Calculated properties

| Formula | Method | Distance between the Ti and Cl atoms of the reacting bond in the first reactant [angstrom] | First-reactant Mayer bond order for the Ti–Cl bond that undergoes reaction | Hirshfeld partial charge on the Ti atom of the first reactant [e] | Second reactant's reacting H–O bond length [angstrom] | H-O Mayer BO (reacting bond, reactant 2) |
|---|---|---|---|---|---|---|
| the gas-phase protolysis Ti(OH)Cl3 + H2O → Ti(OH)2Cl2 + HCl | ωB97X-D3(BJ) | 2.17 | 1.14 | 0.50 | 0.96 | 1.00 |